the reaction Cu(iPr-amd)* → Cu(CH3CH(CH2)NC(CH3)NCH(CH3)CH3)* + H* on Al-terminated θ-CuAl2(001) precovered with 3.8 CH3 per nm² (1.83 nm² cell, iPr-amd: N,N'-diisopropylacetamidinate) was studied in r²SCAN+rVV10//rev-vdW-DF2 (remark: the same calculation in rev-vdW-DF2 missed its lab check on clean surfaces' barriers; the surface itself rearranges; the search may have missed a lower arrangement of the layer), where its energy of the activated complex relative to the reactant in the gas phase equals -3.15 eV and its ΔETS relative to the clean surface (gas-phase reference for both) equals 0.06 eV.
Within ωB97M-V//ωB97X-D3(BJ), gas-phase fragmentation of the OsCl4⁻ anion to OsCl3⁻ and atomic chlorine (remark: not checked against measurements) is found to have a ΔE_diss(0 K) of 3.81 eV.
a two-atom system of uncharged As and Pd in free space (lowest-energy state found, classical scattering from the repulsive branch, Pd incident on As at rest, as a function of laboratory energy) was studied in scalar-relativistic r²SCAN (remark: not checked against measurements), where its nuclear stopping power per unit atomic number density at 242 eV equals 514 eV Å², its nuclear stopping power per unit atomic number density at 726 eV equals 1010 eV Å², its nuclear stopping power per unit atomic number density at 2420 eV equals 1850 eV Å² and its nuclear stopping power per unit atomic number density at 7261 eV equals 2930 eV Å².
the gas-phase dissociative electron attachment e⁻ + TaEt → Ta⁻ + C2H5 was studied in ωB97M-V//ωB97X-D3(BJ) (remark: not checked against measurements; an atom's spin-orbit lowering may be too small), where its thermodynamic threshold energy at 0 K equals 2.48 eV.
Within PBE0-D3(BJ), gaseous Ni(dmae)2 (dmae: 2-dimethylaminoethoxo) (remark: a ground state's spin is unsure) is found to have an energy of the triplet relative to the singlet of 6.6 kJ/mol.
Within ωB97M-V//ωB97X-D3(BJ), gaseous Sn(OAc)⁻ (triplet, rearranged, anion of: (acetato)tin) (remark: the singlet is spin-contaminated, so the true gap is probably about twice this) is found to have a singlet–triplet electronic energy gap (ES − ET) of 0.18 eV.
Vanadium on a lattice site in Ge (chemical potentials referenced to the elemental phases) was studied in HSE06 hybrid DFT (remark: an unsure finite-size correction; a hybrid suits this metal reservoir poorly; not checked against measurements), where its ΔHf (EF = E_VBM + Eg/2) equals 1.17 eV, its most stable charge state with the Fermi level at midgap equals -1 e, its defect formation energy of the 0 charge state for EF at the valence band edge equals 1.51 eV and its defect formation energy of the -1 charge state for EF at the valence band edge equals 1.55 eV.
Within ωB97M-V//PBE0-D3(BJ), the gas-phase reaction NbH3Cp2 → NbH3Cp + Cp (remark: not checked against measurements) is found to have a molar enthalpy of reaction at 298 K of 461.8 kJ/mol.
The reaction Hf-N-H* + AlCl3 → Hf-N-AlCl2* + HCl (next cycle's ligand exchange; following N-H* + HfCl4 → N-HfCl3* + HCl and then N-HfCl3* + NH3 → N-HfCl2(NH2)* + HCl and then N-HfCl2(NH2)* + NH3 → N-HfCl(NH2)2* + HCl and then N-HfCl(NH2)2* + NH3 → N-Hf(NH2)3* + HCl; the grafted Hf is bonded to one N and two NH2 of the surface) on (0001) surface of β-Si3N4 covered by 6.0 NH2 and 6.0 NH per nm² (1.50 nm² surface cell) was studied in HSE06-D3(BJ)//r²SCAN+rVV10 (remark: not checked against measurements), where its reactant adsorption energy (negative if bound) equals -3.35 eV, its overall reaction energy, from separated reactants to separated products equals -1.62 eV, its pre-desorption reaction energy, from separated reactants to adsorbed products equals -2.10 eV and its E_des (product) equals 0.49 eV.
Within LC-ωPBE-D3(BJ)/SMD//B3LYP-D4, the aqueous cleavage of the Hf-N bond of Hf(OH)3-NHHf(OH)3 (a cluster model of the oxidised surface of a nitride of Hf) by H3PO4 (3 further explicit waters, etchant at 1 mol/L, a path on which the metal first binds the new group) (remark: this method missed its lab check; includes the metal's uptake of water; the metal may hold too few waters; forms with a further bridge, which can be much lower, were left out) is found to have a Gibbs free energy of the reactant complex relative to the separated reactants at 25 °C of -145.5 kJ/mol, an activation free energy from the separated reactants to the first transition state (Hf–O bond formation) at 25 °C of -134.8 kJ/mol, a relative Gibbs energy ΔG of the intermediate (bond uncleaved, incoming non-water group bound to the metal, 25 °C, separated reactants as zero) of -211.8 kJ/mol and a Gibbs energy ΔG of the post-reactive complex relative to the reactants at infinite separation (25 °C) of -261.4 kJ/mol.
Within scalar-relativistic ωB97M-V, an isolated pair of neutral Li and Ir atoms (lowest electronic state found, head-on collision, by centre-of-mass energy) (remark: not checked against measurements) is found to have a minimum internuclear distance at a collision energy of 300 eV of 0.536 angstrom, a minimum internuclear distance at a collision energy of 1000 eV of 0.3531 angstrom and a minimum internuclear distance at a collision energy of 3000 eV of 0.2214 angstrom.
Within ωB97M-V/SMD//B3LYP-D4, the first intermediate in the aqueous cleavage of the Sn-O bond of Sn(CH3)(OH)2-OSn(OH)2CH3 (a cluster model of a tin-oxo resist) by H2PO4⁻ (3 further explicit waters, etchant at 1 mol/L, a path on which the metal first binds the new group; at this point: with the bond whole and a new group other than water on the metal) is found to have a Sn–O(leaving group) Wiberg bond index of 0.64, an intrinsic atomic orbital (IAO) charge on the Sn center of 1.83 e and an intrinsic atomic orbital (IAO) charge of the departing oxygen of -1.01 e.
Reacted C2H4 (inserted into a surface Si-Si bond) on Si(100)-(2×1), with one OH and one H on each dimer, and every OH on the same side of the row (coverage 0.85 per nm²) was studied in r²SCAN on r²SCAN+rVV10 geometries (remark: other products may be lower), where its change in the vacuum energy level from the adsorbate-free to the adsorbate-covered surface equals -0.18 eV.
A Zn antisite on the Ga site neighboring Al on the Ga site in monoclinic InGaZnO4 [P2/m, monoclinic] (Ga and Zn ordered in rows, charge 0, spin 1/2, about Cs symmetry, nucleus: Ga with 5 O at 1.88 to 2.19 Å, 4.06 Å from the atom with the most spin, mean of 2 alike) was studied in DD-PBE0 on HSE06 geometries, where its e²qQ/h for ⁶⁹Ga equals 11.7 MHz and its Voronoi spin population of the atom equals 0.000 electrons.
Within r²SCAN+rVV10, the reaction Ge-S + HF → Ge-F + H-S of one molecule with one Ge-S bond in amorphous GeS2 (at one 2.23 Å bond picked as typical, with the attacked Ge bonded to 4 S, and the leaving S to 2 Ge at an angle of 109° to the bond) (remark: not checked against measurements; a learned potential made the glass) is found to have a ΔE(free molecule + empty glass → pre-reaction complex) of -0.03 eV.
Within ωB97M-V/SMD//B3LYP-D4, Ge-N scission by H3PO4 at an oxidized Ge nitride surface (aqueous, cluster model Ge(OH)3-NHGe(OH)3) (1 M etchant, 3 more waters treated explicitly, associative channel) (remark: this method missed its lab check; the change with temperature is unreliable) is found to have an activation free energy at 80 °C (largest rise from the reactants or any earlier minimum) of 28.5 kJ/mol, a log10(k_Eyring/s⁻¹) per bond at 80 °C with 1 mol/L etchant of 8.7, an activation free energy at 160 °C (largest rise from the reactants or any earlier minimum) of 48.3 kJ/mol and a log10(k_Eyring/s⁻¹) per bond at 160 °C with 1 mol/L etchant of 7.1.